When the Mn-Pd-Al compound MnPd<sub>3</sub>Al<sub>4</sub> (space group No. 123) is calculated with MACE-MPA-0 (machine-learned potential) (remark: without LO-TO splitting), the highest optical phonon frequency at Γ is 296 cm⁻¹.
When the Mg-Zn-Ga compound Mg<sub>4</sub>ZnGa (space group No. 123) is calculated with PET-OMat-S (machine-learned potential) (remark: without LO-TO splitting), the highest optical phonon frequency at Γ is 215 cm⁻¹.
When the Au-Ag-Zn compound Au<sub>2</sub>AgZn<sub>4</sub> (space group No. 166) is calculated with GGA-PBEsol (remark: without LO-TO splitting), the highest optical phonon frequency at Γ is 194 cm⁻¹.
We ran PET-OMAD-S (machine-learned potential) on the La-Pd-Cu-In compound La<sub>3</sub>Pd<sub>2</sub>CuIn<sub>3</sub> (space group No. 189) (remark: without LO-TO splitting) and found that its highest optical phonon frequency at Γ is 161 cm⁻¹.
When barium tin telluride (BaSn<sub>2</sub>Te<sub>3</sub>) (space group No. 164) is calculated with GGA-PBEsol (remark: without LO-TO splitting), the highest optical phonon frequency at Γ is 133 cm⁻¹.
When strontium indium oxide (Sr<sub>2</sub>In<sub>2</sub>O<sub>5</sub>) (space group No. 12) is calculated with SevenNet-0 (machine-learned potential) (remark: without LO-TO splitting), the highest optical phonon frequency at Γ is 530 cm⁻¹.
When the Ga-Bi compound GaBi<sub>2</sub> (space group No. 139) is calculated with MACE-MPA-0 (machine-learned potential) (remark: without LO-TO splitting), the highest optical phonon frequency at Γ is 99 cm⁻¹.
When hafnium zirconium niobium nitride (Hf<sub>2</sub>Zr<sub>2</sub>NbN<sub>5</sub>) (space group No. 44) is calculated with GGA-PBEsol (remark: without LO-TO splitting), the highest optical phonon frequency at Γ is 560 cm⁻¹.
When cadmium mercury zinc selenide (Cd<sub>2</sub>HgZn<sub>2</sub>Se<sub>5</sub>) (space group No. 160) is calculated with MACE-MPA-0 (machine-learned potential) (remark: without LO-TO splitting), the highest optical phonon frequency at Γ is 211 cm⁻¹.
We ran GGA-PBEsol on LaIrRhSnP (space group No. 129) (remark: without LO-TO splitting) and found that its highest optical phonon frequency at Γ is 449 cm⁻¹.
When the Co-Pt-Ni compound Co<sub>2</sub>Pt<sub>3</sub>Ni<sub>4</sub> (space group No. 12) is calculated with EAM (force field) (remark: without LO-TO splitting), the highest optical phonon frequency at Γ is 263 cm⁻¹.
We ran GGA-PBEsol on AgAuAl2O4 (space group P-6m2) (remark: without LO-TO splitting) and found that its highest optical phonon frequency at Γ is 777 cm⁻¹.
When the V-W-Ru compound V<sub>4</sub>WRu (space group No. 65) is calculated with GGA-PBEsol (remark: without LO-TO splitting), the highest optical phonon frequency at Γ is 335 cm⁻¹.
We ran PET-MAD-S 1.6 (machine-learned potential) on lead mercury selenide (PbHg<sub>4</sub>Se<sub>5</sub>) (space group No. 44) (remark: without LO-TO splitting) and found that its highest optical phonon frequency at Γ is 166 cm⁻¹.
We ran LDA on bismuth selenide (Bi<sub>5</sub>Se<sub>8</sub>) (space group No. 216) (remark: without LO-TO splitting) and found that its highest optical phonon frequency at Γ is 171 cm⁻¹.
We ran GGA-PBEsol on InAu7Ge2 (space group I4/mmm) (remark: without LO-TO splitting) and found that its highest optical phonon frequency at Γ is 174 cm⁻¹.
When zirconium titanium vanadium nitride (ZrTi<sub>2</sub>V<sub>2</sub>N<sub>5</sub>) (space group No. 139) is calculated with PET-OMat-S (machine-learned potential) (remark: without LO-TO splitting), the highest optical phonon frequency at Γ is 612 cm⁻¹.
When the Co-Cu-Al compound CoCuAl<sub>5</sub> (space group No. 160) is calculated with MACE-MPA-0 (machine-learned potential) (remark: without LO-TO splitting), the highest optical phonon frequency at Γ is 292 cm⁻¹.
We ran PET-MAD-S 1.6 (machine-learned potential) on titanium gallium carbide (Ti<sub>3</sub>GaC) (space group No. 12) (remark: without LO-TO splitting) and found that its highest optical phonon frequency at Γ is 624 cm⁻¹.
We ran GGA-PBEsol on the Nb-Mo compound NbMo<sub>6</sub> (space group No. 148) (remark: without LO-TO splitting) and found that its highest optical phonon frequency at Γ is 249 cm⁻¹.
We ran MACE-MPA-0 (machine-learned potential) on MnPd4Cu4 (space group I4/mmm) (remark: without LO-TO splitting) and found that its highest optical phonon frequency at Γ is 231 cm⁻¹.
When Sr<sub>2</sub>GeNAs (space group No. 11) is calculated with PET-MAD-S 1.6 (machine-learned potential) (remark: without LO-TO splitting), the highest optical phonon frequency at Γ is 648 cm⁻¹.
We ran EAM (force field) on Ta7Mo (space group I4/mmm) (remark: without LO-TO splitting) and found that its highest optical phonon frequency at Γ is 187 cm⁻¹.
We ran GGA-PBEsol on the Zr-Ga compound Zr<sub>5</sub>Ga<sub>3</sub> (space group No. 140) (remark: without LO-TO splitting) and found that its highest optical phonon frequency at Γ is 236 cm⁻¹.
When VTe5 (space group Cmcm) is calculated with rVV10 (remark: without LO-TO splitting), the highest optical phonon frequency at Γ is 235 cm⁻¹.
When FeCo2Ni2 (space group I4mm) is calculated with GGA-PBEsol (remark: without LO-TO splitting), the highest optical phonon frequency at Γ is 300 cm⁻¹.
We ran GGA-PBEsol on GeHfO3 (space group R3m) (remark: without LO-TO splitting) and found that its highest optical phonon frequency at Γ is 648 cm⁻¹.
When iridium silicide (Ir<sub>3</sub>Si<sub>2</sub>) (space group No. 164) is calculated with PET-OMat-S (machine-learned potential) (remark: without LO-TO splitting), the highest optical phonon frequency at Γ is 381 cm⁻¹.
When CoAgAl2 (space group P-3m1) is calculated with PET-OMat-S (machine-learned potential) (remark: without LO-TO splitting), the highest optical phonon frequency at Γ is 327 cm⁻¹.
When the Co-Ni-Cu compound CoNiCu<sub>2</sub> (space group No. 187) is calculated with GGA-PBEsol (remark: without LO-TO splitting), the highest optical phonon frequency at Γ is 286 cm⁻¹.
When aluminum tin sulfide (AlSnS<sub>2</sub>) (space group No. 166) is calculated with GGA-PBEsol (remark: without LO-TO splitting), the highest optical phonon frequency at Γ is 427 cm⁻¹.
We ran PET-OMat-S (machine-learned potential) on magnesium cadmium mercury selenide (Mg<sub>2</sub>CdHgSe<sub>4</sub>) (space group No. 8) (remark: without LO-TO splitting) and found that its highest optical phonon frequency at Γ is 278 cm⁻¹.